Computed values

Crystal; Space group; Functional; Result; expt.
monopotassium phosphate; Cc, No. 9; r2SCAN shifted to the HSE06 gap; "refractive index at long wavelengths 1.51; electronic permittivity 2.27; refractive index at 589 nm 1.52; birefringence at long wavelengths 0.024; birefringence at 589 nm 0.024; Abbe number 87"; "KH2PO4 (I-42d): electronic permittivity 2.16 (single crystal, at 500 nm, along c, square of index near 500 nm, not long-wavelength limit), size of the birefringence 0.0339 (at 1064 nm); KH2PO4 (tetragonal, I-42d): refractive index 1.51 (298 K)"
Cl2Cs6S; Pnnm, No. 58; r2SCAN+rVV10; volume 59.2 Å³ per atom; -
AuCePb; P63/mmc, No. 194; r²SCAN; volume 26.7 Å³ per atom; -
AuO8RuS2; P-1, No. 2; r2SCAN shifted to the HSE06 gap; "refractive index at 589 nm (at 38° from b) 1.83; refractive index at 589 nm (at 30° from c) 1.93; refractive index at 589 nm (at 51° from a) 2.05"; -
Al2Ca3Sb4; C2/c, No. 15; r2SCAN+rVV10; "shear modulus 24.5 GPa; Young's modulus 61.7 GPa; Poisson ratio 0.26; density 4.16 g/cm³; hydrostatic bulk modulus 41.1 GPa; universal anisotropy index 0.43"; -
Pt5AgP2; Immm; r²SCAN; "field gradient Vzz (Ag) 3.83 ×10²¹ V/m²; field gradient's asymmetry (Ag) 0.20; field gradient Vzz (P) 6.02 ×10²¹ V/m²; field gradient's asymmetry (P) 0.30"; -
InGa3; P63/mmc; r²SCAN; energy of formation 0.15 eV per atom; -
AlGe2Sc3; Immm, No. 71; r²SCAN; bulk modulus 93 GPa; -
Mg2Rh6N; Fm-3m; r²SCAN; "mean Bader basin volume (Mg) 5.1 Å³; mean Bader basin volume (Rh) 17.3 Å³; mean Bader basin volume (N) 7.0 Å³"; -
CeCl6KPb; P-31c, No. 163; r2SCAN+U; "nearest neighbours (Ce–Cl) 2.78 Å; nearest neighbours (Pb–Cl) 2.90 Å; nearest neighbours (K–Cl) 3.17 Å"; -
Pd3PtB; Imma; r²SCAN; "states at the Fermi level per eV per atom of its element (Pd 4d) 0.28; states at the Fermi level per eV per atom of its element (Pt 5d) 0.23; states at the Fermi level per eV per atom of its element (B 2p) 0.16"; -
Tl2LaHoS4; P2/m; r2SCAN+rVV10; energy of formation -1.73 eV per atom; -
MgRh6Ru; P4/mmm, No. 123; r²SCAN; "reflectance (450 nm) 74 %; reflectance (550 nm) 77 %; reflectance (633 nm) 79 %; reflectance (650 nm) 79 %"; -
Li2AmN2; P-3m1; r²SCAN; volume 11.5 Å³ per atom; -
K3Mg2ZnF9; P-3m1; r2SCAN + spin-orbit coupling; "valence spin splitting 0.00 meV; valence spin splitting coefficient α 0.00 eV Å; conduction spin splitting 0.00 meV; conduction spin splitting coefficient α 0.00 eV Å"; -
Co2Pd; P-3m1, No. 164; r²SCAN; volume 12.3 Å³ per atom; -